Relaxed structures from a DFT study of atomic O adsorbed on Ru(10-15) precovered with 11.8 O per nm²

They can include metastable forms and reference structures, such as a clean host or a free molecule. Learned potentials proposed many of the starting structures, and made any amorphous part.

A slab (O17Ru80), relaxed in rev-vdW-DF2 with the first 40 atoms held:
97
Lattice="12.5651 0 0 -1.1695 10.7792 0 0 0 22.5" pbc="T T F"
Ru 6.883 0.747 6
Ru 6.591 3.442 6
Ru 6.299 6.136 6
Ru 6.006 8.831 6
Ru 0.308 0.034 6.134
Ru 0.016 2.728 6.134
Ru -0.276 5.423 6.134
Ru -0.569 8.118 6.134
Ru 4.544 1.856 6.804
Ru 4.252 4.551 6.804
Ru 3.96 7.246 6.804
Ru 3.667 9.941 6.804
Ru 10.535 1.143 6.937
Ru 10.242 3.838 6.937
Ru 9.95 6.533 6.937
Ru 9.657 9.227 6.937
Ru 2.498 0.271 7.607
Ru 2.205 2.966 7.607
Ru 1.913 5.661 7.607
Ru 1.621 8.355 7.607
Ru 8.196 2.252 7.741
Ru 7.903 4.947 7.741
Ru 7.611 7.642 7.741
Ru 7.318 10.337 7.741
Ru 0.159 1.381 8.411
Ru -0.134 4.075 8.411
Ru -0.426 6.77 8.411
Ru -0.718 9.465 8.411
Ru 6.149 0.667 8.544
Ru 5.857 3.362 8.544
Ru 5.564 6.057 8.544
Ru 5.272 8.752 8.544
Ru 10.385 2.49 9.214
Ru 10.092 5.185 9.214
Ru 9.8 7.88 9.214
Ru 9.508 10.574 9.214
Ru 3.81 1.777 9.348
Ru 3.518 4.471 9.348
Ru 3.225 7.166 9.348
Ru 2.933 9.861 9.348
Ru 8.355 0.907 9.992
Ru 8.073 3.601 9.999
Ru 7.763 6.296 9.99
Ru 7.481 8.988 10
Ru 1.743 0.203 10.1
Ru 1.453 2.866 10.101
Ru 1.172 5.603 10.132
Ru 0.883 8.257 10.127
Ru 5.957 2.019 10.838
Ru 5.656 4.712 10.818
Ru 5.376 7.386 10.846
Ru 5.064 10.09 10.829
Ru 11.979 1.296 10.912
Ru 11.699 3.997 10.931
Ru 11.405 6.692 10.904
Ru 11.117 9.386 10.934
Ru 3.411 5.814 11.645
Ru 3.112 8.514 11.648
Ru 3.996 0.441 11.652
Ru 3.707 3.133 11.654
Ru 9.695 2.401 11.799
Ru 9.435 5.105 11.798
Ru 9.123 7.819 11.797
Ru 8.814 10.5 11.818
Ru 1.544 1.524 12.407
Ru 1.279 4.17 12.359
Ru 0.695 9.668 12.377
Ru 7.53 0.828 12.48
Ru 7.267 3.511 12.546
Ru 0.933 6.923 12.488
Ru 6.65 8.892 12.487
Ru 7.008 6.23 12.559
O 9.313 1.008 13.227
O 9.12 3.684 13.195
Ru 11.655 5.221 13.226
O 8.896 6.442 13.207
Ru 11.323 8.174 13.225
O 8.437 9.095 13.223
O 2.844 0.328 13.323
Ru 11.922 2.649 13.292
O 2.54 2.992 13.31
O 2.266 5.638 13.273
O 1.977 8.432 13.293
Ru 11.04 10.743 13.292
Ru 5.395 1.946 13.406
Ru 4.811 7.343 13.407
Ru 4.567 10.043 13.405
Ru 5.039 4.646 13.479
O 6.9 4.846 14.008
O -0.153 6.804 14.208
O 11.794 1.277 14.616
O 4.865 3.186 14.727
O 11.623 4.033 14.662
O 4.554 6.025 14.733
O 4.667 8.705 14.747
O 10.984 9.322 14.654
O 5.558 0.591 14.751

A slab (O17Ru80), relaxed in rev-vdW-DF2 with the first 40 atoms held:
97
Lattice="12.5651 0 0 -1.1695 10.7792 0 0 0 22.5" pbc="T T F"
Ru 6.883 0.747 6
Ru 6.591 3.442 6
Ru 6.299 6.136 6
Ru 6.006 8.831 6
Ru 0.308 0.034 6.134
Ru 0.016 2.728 6.134
Ru -0.276 5.423 6.134
Ru -0.569 8.118 6.134
Ru 4.544 1.856 6.804
Ru 4.252 4.551 6.804
Ru 3.96 7.246 6.804
Ru 3.667 9.941 6.804
Ru 10.535 1.143 6.937
Ru 10.242 3.838 6.937
Ru 9.95 6.533 6.937
Ru 9.657 9.227 6.937
Ru 2.498 0.271 7.607
Ru 2.205 2.966 7.607
Ru 1.913 5.661 7.607
Ru 1.621 8.355 7.607
Ru 8.196 2.252 7.741
Ru 7.903 4.947 7.741
Ru 7.611 7.642 7.741
Ru 7.318 10.337 7.741
Ru 0.159 1.381 8.411
Ru -0.134 4.075 8.411
Ru -0.426 6.77 8.411
Ru -0.718 9.465 8.411
Ru 6.149 0.667 8.544
Ru 5.857 3.362 8.544
Ru 5.564 6.057 8.544
Ru 5.272 8.752 8.544
Ru 10.385 2.49 9.214
Ru 10.092 5.185 9.214
Ru 9.8 7.88 9.214
Ru 9.508 10.574 9.214
Ru 3.81 1.777 9.348
Ru 3.518 4.471 9.348
Ru 3.225 7.166 9.348
Ru 2.933 9.861 9.348
Ru 8.358 0.913 9.982
Ru 8.074 3.593 9.989
Ru 7.783 6.296 9.992
Ru 7.482 8.993 9.975
Ru 1.752 0.193 10.13
Ru 1.448 2.896 10.095
Ru 1.143 5.578 10.113
Ru 0.868 8.258 10.094
Ru 5.986 2.011 10.814
Ru 5.661 4.693 10.804
Ru 5.366 7.409 10.8
Ru 5.106 10.101 10.815
Ru 11.966 1.291 10.934
Ru 11.707 3.984 10.939
Ru 11.419 6.699 10.934
Ru 11.092 9.391 10.931
Ru 3.883 0.422 11.53
Ru 3.693 3.124 11.648
Ru 3.383 5.821 11.613
Ru 3.111 8.52 11.647
Ru 9.669 2.4 11.831
Ru 9.407 5.117 11.813
Ru 9.121 7.793 11.818
Ru 8.762 10.504 11.812
Ru 1.542 1.47 12.405
Ru 1.276 4.234 12.391
Ru 0.984 6.917 12.395
Ru 0.659 9.675 12.403
Ru 6.989 6.211 12.454
Ru 7.475 0.813 12.637
Ru 7.215 3.541 12.569
Ru 6.637 8.868 12.558
O 9.319 1.002 13.217
O 9.059 3.719 13.196
O 8.738 6.399 13.231
O 8.474 9.093 13.184
Ru 11.901 2.716 13.277
O 2.545 2.955 13.3
Ru 5.098 4.623 13.326
Ru 11.661 5.357 13.285
O 2.28 5.699 13.312
Ru 4.803 7.356 13.325
Ru 11.333 8.005 13.28
O 1.953 8.439 13.3
Ru 11.091 10.733 13.256
O 4.298 0.465 13.472
Ru 5.395 2.099 13.48
Ru 4.556 9.886 13.478
O 1.587 0.171 13.962
O 6.608 0.718 14.442
O 6.369 3.478 14.428
O 5.805 8.746 14.421
O 11.577 1.295 14.486
O 10.721 9.299 14.517
O 11.51 3.991 14.629
O 4.875 5.982 14.628
O 11.202 6.654 14.618

A slab (O17Ru80), relaxed in rev-vdW-DF2 with the first 40 atoms held:
97
Lattice="12.5651 0 0 -1.1695 10.7792 0 0 0 22.5" pbc="T T F"
Ru 6.883 0.747 6
Ru 6.591 3.442 6
Ru 6.299 6.136 6
Ru 6.006 8.831 6
Ru 0.308 0.034 6.134
Ru 0.016 2.728 6.134
Ru -0.276 5.423 6.134
Ru -0.569 8.118 6.134
Ru 4.544 1.856 6.804
Ru 4.252 4.551 6.804
Ru 3.96 7.246 6.804
Ru 3.667 9.941 6.804
Ru 10.535 1.143 6.937
Ru 10.242 3.838 6.937
Ru 9.95 6.533 6.937
Ru 9.657 9.227 6.937
Ru 2.498 0.271 7.607
Ru 2.205 2.966 7.607
Ru 1.913 5.661 7.607
Ru 1.621 8.355 7.607
Ru 8.196 2.252 7.741
Ru 7.903 4.947 7.741
Ru 7.611 7.642 7.741
Ru 7.318 10.337 7.741
Ru 0.159 1.381 8.411
Ru -0.134 4.075 8.411
Ru -0.426 6.77 8.411
Ru -0.718 9.465 8.411
Ru 6.149 0.667 8.544
Ru 5.857 3.362 8.544
Ru 5.564 6.057 8.544
Ru 5.272 8.752 8.544
Ru 10.385 2.49 9.214
Ru 10.092 5.185 9.214
Ru 9.8 7.88 9.214
Ru 9.508 10.574 9.214
Ru 3.81 1.777 9.348
Ru 3.518 4.471 9.348
Ru 3.225 7.166 9.348
Ru 2.933 9.861 9.348
Ru 8.345 0.895 9.971
Ru 8.07 3.595 10.004
Ru 7.754 6.304 9.99
Ru 7.495 8.999 9.995
Ru 1.748 0.211 10.111
Ru 1.466 2.852 10.112
Ru 1.168 5.613 10.112
Ru 0.89 8.25 10.12
Ru 5.973 2.001 10.833
Ru 5.628 4.708 10.84
Ru 5.417 7.391 10.824
Ru 5.107 10.104 10.812
Ru 11.977 1.306 10.901
Ru 11.699 3.999 10.948
Ru 11.396 6.696 10.89
Ru 11.116 9.384 10.938
Ru 3.961 0.435 11.635
Ru 3.684 3.135 11.648
Ru 3.376 5.818 11.628
Ru 3.023 8.506 11.652
Ru 9.697 2.407 11.789
Ru 9.436 5.098 11.787
Ru 9.116 7.817 11.789
Ru 8.805 10.491 11.813
Ru 1.289 4.222 12.345
Ru 0.732 9.596 12.323
Ru 1.512 1.552 12.529
Ru 7.27 3.518 12.541
Ru 0.889 6.992 12.461
Ru 7.548 0.841 12.575
Ru 7.022 6.222 12.551
Ru 6.656 8.876 12.593
O 9.422 1.028 13.221
Ru 11.895 2.754 13.238
O 9.115 3.687 13.198
Ru 11.644 5.282 13.247
O 2.233 5.735 13.246
O 8.903 6.436 13.199
Ru 11.336 8.16 13.225
O 8.499 9.088 13.216
Ru 11.046 10.666 13.224
O 2.868 0.242 13.306
O 2.591 3.069 13.313
Ru 4.726 7.431 13.329
Ru 5.378 1.868 13.352
Ru 4.558 10 13.409
Ru 5.022 4.655 13.469
O 3.091 8.639 13.7
O 6.886 4.864 13.999
O 0.449 1.421 14.248
O -0.082 6.826 14.231
O 6.616 0.665 14.399
O 5.779 8.749 14.445
O 4.508 6.057 14.637
O 4.927 3.116 14.655
O 11.632 4.002 14.661
O 11.119 9.397 14.659

A slab (O17Ru80), relaxed in rev-vdW-DF2 with the first 40 atoms held:
97
Lattice="12.5651 0 0 -1.1695 10.7792 0 0 0 22.5" pbc="T T F"
Ru 6.883 0.747 6
Ru 6.591 3.442 6
Ru 6.299 6.136 6
Ru 6.006 8.831 6
Ru 0.308 0.034 6.134
Ru 0.016 2.728 6.134
Ru -0.276 5.423 6.134
Ru -0.569 8.118 6.134
Ru 4.544 1.856 6.804
Ru 4.252 4.551 6.804
Ru 3.96 7.246 6.804
Ru 3.667 9.941 6.804
Ru 10.535 1.143 6.937
Ru 10.242 3.838 6.937
Ru 9.95 6.533 6.937
Ru 9.657 9.227 6.937
Ru 2.498 0.271 7.607
Ru 2.205 2.966 7.607
Ru 1.913 5.661 7.607
Ru 1.621 8.355 7.607
Ru 8.196 2.252 7.741
Ru 7.903 4.947 7.741
Ru 7.611 7.642 7.741
Ru 7.318 10.337 7.741
Ru 0.159 1.381 8.411
Ru -0.134 4.075 8.411
Ru -0.426 6.77 8.411
Ru -0.718 9.465 8.411
Ru 6.149 0.667 8.544
Ru 5.857 3.362 8.544
Ru 5.564 6.057 8.544
Ru 5.272 8.752 8.544
Ru 10.385 2.49 9.214
Ru 10.092 5.185 9.214
Ru 9.8 7.88 9.214
Ru 9.508 10.574 9.214
Ru 3.81 1.777 9.348
Ru 3.518 4.471 9.348
Ru 3.225 7.166 9.348
Ru 2.933 9.861 9.348
Ru 8.372 0.921 9.974
Ru 8.076 3.592 9.993
Ru 7.78 6.293 10.001
Ru 7.471 8.989 9.984
Ru 1.769 0.195 10.13
Ru 1.449 2.895 10.093
Ru 1.146 5.577 10.11
Ru 0.873 8.264 10.1
Ru 5.986 2.017 10.797
Ru 5.662 4.69 10.815
Ru 5.337 7.401 10.83
Ru 5.104 10.098 10.799
Ru 11.977 1.292 10.931
Ru 11.71 3.992 10.937
Ru 11.411 6.698 10.933
Ru 11.096 9.386 10.925
Ru 3.68 3.123 11.614
Ru 3.398 5.833 11.631
Ru 3.09 8.513 11.627
Ru 3.936 0.437 11.65
Ru 9.688 2.41 11.832
Ru 9.405 5.104 11.819
Ru 9.125 7.796 11.815
Ru 8.784 10.496 11.803
Ru 1.549 1.467 12.411
Ru 1.28 4.24 12.39
Ru 0.981 6.901 12.39
Ru 0.643 9.682 12.401
Ru 6.926 6.217 12.484
Ru 6.657 8.888 12.47
Ru 7.54 0.803 12.574
Ru 7.223 3.533 12.56
O 9.367 0.997 13.207
O 9.054 3.714 13.213
O 8.705 6.399 13.209
O 8.428 9.092 13.199
Ru 11.912 2.708 13.276
O 2.555 2.97 13.285
Ru 5.098 4.587 13.327
Ru 11.652 5.354 13.282
O 2.283 5.694 13.328
Ru 11.32 7.994 13.272
O 1.926 8.432 13.27
Ru 4.479 10.118 13.308
Ru 11.075 10.75 13.254
Ru 5.443 1.911 13.42
Ru 4.816 7.368 13.389
O 4.043 0.535 13.713
O 1.551 0.164 13.969
O 6.694 0.673 14.433
O 6.298 3.366 14.404
O 11.596 1.306 14.507
O 10.686 9.3 14.488
O 11.502 3.99 14.621
O 11.147 6.648 14.605
O 4.524 8.729 14.648
O 4.969 5.938 14.65

A slab (O17Ru80), relaxed in rev-vdW-DF2 with the first 40 atoms held:
97
Lattice="12.5651 0 0 -1.1695 10.7792 0 0 0 22.5" pbc="T T F"
Ru 6.883 0.747 6
Ru 6.591 3.442 6
Ru 6.299 6.136 6
Ru 6.006 8.831 6
Ru 0.308 0.034 6.134
Ru 0.016 2.728 6.134
Ru -0.276 5.423 6.134
Ru -0.569 8.118 6.134
Ru 4.544 1.856 6.804
Ru 4.252 4.551 6.804
Ru 3.96 7.246 6.804
Ru 3.667 9.941 6.804
Ru 10.535 1.143 6.937
Ru 10.242 3.838 6.937
Ru 9.95 6.533 6.937
Ru 9.657 9.227 6.937
Ru 2.498 0.271 7.607
Ru 2.205 2.966 7.607
Ru 1.913 5.661 7.607
Ru 1.621 8.355 7.607
Ru 8.196 2.252 7.741
Ru 7.903 4.947 7.741
Ru 7.611 7.642 7.741
Ru 7.318 10.337 7.741
Ru 0.159 1.381 8.411
Ru -0.134 4.075 8.411
Ru -0.426 6.77 8.411
Ru -0.718 9.465 8.411
Ru 6.149 0.667 8.544
Ru 5.857 3.362 8.544
Ru 5.564 6.057 8.544
Ru 5.272 8.752 8.544
Ru 10.385 2.49 9.214
Ru 10.092 5.185 9.214
Ru 9.8 7.88 9.214
Ru 9.508 10.574 9.214
Ru 3.81 1.777 9.348
Ru 3.518 4.471 9.348
Ru 3.225 7.166 9.348
Ru 2.933 9.861 9.348
Ru 8.354 0.896 9.987
Ru 8.069 3.598 10.002
Ru 7.752 6.305 9.995
Ru 7.493 8.996 9.994
Ru 1.739 0.193 10.096
Ru 1.453 2.867 10.098
Ru 1.172 5.605 10.122
Ru 0.891 8.265 10.131
Ru 5.967 2.006 10.831
Ru 5.634 4.71 10.837
Ru 5.409 7.391 10.827
Ru 5.107 10.096 10.808
Ru 11.979 1.303 10.917
Ru 11.69 4.003 10.938
Ru 11.401 6.694 10.897
Ru 11.112 9.381 10.921
Ru 3.971 0.433 11.629
Ru 3.377 5.811 11.629
Ru 3.025 8.513 11.648
Ru 3.685 3.14 11.658
Ru 9.692 2.401 11.798
Ru 9.444 5.099 11.795
Ru 9.122 7.821 11.791
Ru 8.793 10.498 11.82
Ru 0.702 9.63 12.338
Ru 1.545 1.554 12.401
Ru 1.27 4.161 12.358
Ru 0.908 6.994 12.449
Ru 7.271 3.516 12.538
Ru 7.513 0.833 12.567
Ru 7.021 6.225 12.551
Ru 6.652 8.873 12.598
O 9.352 1.021 13.216
O 9.111 3.686 13.2
O 2.216 5.702 13.235
O 8.904 6.441 13.201
Ru 11.345 8.188 13.214
O 8.495 9.092 13.215
O 2.83 0.276 13.305
Ru 11.924 2.629 13.292
O 2.56 3.008 13.333
Ru 11.654 5.24 13.254
Ru 4.714 7.434 13.329
Ru 11.051 10.752 13.284
Ru 5.364 1.874 13.351
Ru 4.552 10 13.409
Ru 5.018 4.662 13.474
O 3.073 8.635 13.697
O 6.883 4.864 13.993
O -0.104 6.807 14.19
O 6.592 0.671 14.408
O 5.771 8.751 14.447
O 11.845 1.283 14.63
O 11.571 4.023 14.645
O 4.493 6.058 14.639
O 4.919 3.125 14.658
O 11.085 9.339 14.655

A slab (O16Ru80), relaxed in rev-vdW-DF2 with the first 40 atoms held:
96
Lattice="12.5651 0 0 -1.1695 10.7792 0 0 0 22.5" pbc="T T F"
Ru 6.883 0.747 6
Ru 6.591 3.442 6
Ru 6.299 6.136 6
Ru 6.006 8.831 6
Ru 0.308 0.034 6.134
Ru 0.016 2.728 6.134
Ru -0.276 5.423 6.134
Ru -0.569 8.118 6.134
Ru 4.544 1.856 6.804
Ru 4.252 4.551 6.804
Ru 3.96 7.246 6.804
Ru 3.667 9.941 6.804
Ru 10.535 1.143 6.937
Ru 10.242 3.838 6.937
Ru 9.95 6.533 6.937
Ru 9.657 9.227 6.937
Ru 2.498 0.271 7.607
Ru 2.205 2.966 7.607
Ru 1.913 5.661 7.607
Ru 1.621 8.355 7.607
Ru 8.196 2.252 7.741
Ru 7.903 4.947 7.741
Ru 7.611 7.642 7.741
Ru 7.318 10.337 7.741
Ru 0.159 1.381 8.411
Ru -0.134 4.075 8.411
Ru -0.426 6.77 8.411
Ru -0.718 9.465 8.411
Ru 6.149 0.667 8.544
Ru 5.857 3.362 8.544
Ru 5.564 6.057 8.544
Ru 5.272 8.752 8.544
Ru 10.385 2.49 9.214
Ru 10.092 5.185 9.214
Ru 9.8 7.88 9.214
Ru 9.508 10.574 9.214
Ru 3.81 1.777 9.348
Ru 3.518 4.471 9.348
Ru 3.225 7.166 9.348
Ru 2.933 9.861 9.348
Ru 8.361 0.908 9.994
Ru 8.068 3.592 9.988
Ru 7.776 6.296 9.99
Ru 7.484 9 9.986
Ru 1.741 0.192 10.13
Ru 1.446 2.879 10.107
Ru 1.154 5.579 10.112
Ru 0.862 8.275 10.107
Ru 5.988 2.01 10.817
Ru 5.661 4.693 10.805
Ru 5.369 7.41 10.804
Ru 5.111 10.1 10.818
Ru 11.972 1.292 10.919
Ru 11.693 3.992 10.928
Ru 11.406 6.689 10.925
Ru 11.096 9.393 10.918
Ru 3.868 0.419 11.535
Ru 3.379 5.821 11.626
Ru 3.693 3.12 11.654
Ru 3.109 8.523 11.654
Ru 9.67 2.401 11.823
Ru 9.409 5.118 11.809
Ru 9.123 7.791 11.804
Ru 8.789 10.511 11.81
Ru 1.538 1.475 12.364
Ru 1.259 4.25 12.394
Ru 0.972 6.897 12.399
Ru 0.657 9.663 12.358
Ru 6.992 6.211 12.456
Ru 7.487 0.813 12.646
Ru 7.215 3.54 12.569
Ru 6.645 8.87 12.568
O 9.336 1.009 13.226
O 9.062 3.719 13.192
O 8.743 6.401 13.227
O 8.495 9.093 13.185
Ru 11.932 2.687 13.266
O 2.515 2.91 13.297
Ru 5.099 4.622 13.329
Ru 11.644 5.348 13.289
O 2.285 5.699 13.323
Ru 4.806 7.36 13.328
Ru 11.358 8.03 13.269
O 1.916 8.473 13.301
Ru 11.103 10.738 13.277
O 4.267 0.461 13.493
Ru 5.393 2.091 13.474
Ru 4.551 9.894 13.473
O 6.599 0.716 14.446
O 6.367 3.466 14.426
O 5.801 8.761 14.424
O 11.885 1.288 14.591
O 11.523 3.976 14.62
O 4.886 5.985 14.63
O 11.222 6.669 14.61
O 11.046 9.375 14.612
